DFT-HSE06 predicts that the germanium–germanium complex (Ge$_{\mathrm{Al}}$–Ge$_{\mathrm{Al}}$) in w-aluminium nitride (charge +1, spin 1/2, about Cs symmetry, nucleus: Al with 4 N at 1.88 to 1.90 Å, 3.16 Å from the atom with the most spin, mean of 2 alike) (remark: this charge is never the stable one; the isotropic part lacks core polarization) has a ²⁷Al isotropic hyperfine coupling constant of 13.5 MHz and a b(²⁷Al) = (A$_{∥}$ − A$_{iso}$)/2 of 0.82 MHz.